Calculated properties

| formula | case | functional | remark | reactive adsorption energy relative to the gas-phase molecule (negative = exothermic) [eV] |
|---|---|---|---|---|
| hexafluoroacetylacetone (enol) adsorbed on bare β-Si3N4(0001) | coverage 0.67 per nm², reacted: split into C5HO2F6 (on N and Si) and H (on N), 1 O-H bond opened | RPBE-D3//r²SCAN+rVV10 | not checked against measurements; the surface is metastable, as it has a lower form; other products may be lower | -6.56 |
| atomic N adsorbed on α-cristobalite SiO2(101) with 4.9 Si-H per nm² | coverage 0.61 per nm², reacted: NH (with H from the surface, on Si) | rev-vdW-DF2//r²SCAN+rVV10 | not checked against measurements; other products may be lower | -3.79 |
| SiF4 adsorbed on bare Ti-terminated TiN(111) | coverage 1.08 per nm², reacted: split into SiF3 (on Ti) and F (on Ti), 1 Si-F bond opened | rev-vdW-DF2 | the same calculation in r2SCAN+rVV10 missed its lab check; other products may be lower | -2.98 |
| MoF6 adsorbed on hydroxylated bixbyite In2O3(111), with 3.4 bridging OH per nm² | coverage 0.56 per nm², reacted: split into MoOF5 (with O from the surface, on In) and F (on In), 1 Mo-F bond opened | rev-vdW-DF2//r²SCAN+rVV10 | not checked against measurements; other products may be lower | -2.53 |